[HSE06 on r2SCAN+rVV10 geometries] a (110) superlattice of rock-salt MgO and BeO, 4 and 2 cation planes in turn, stress-free (remark: not checked against measurements): formation energy from 0.667 MgO (rock salt) + 0.333 BeO (wurtzite) = 184.1 meV per formula unit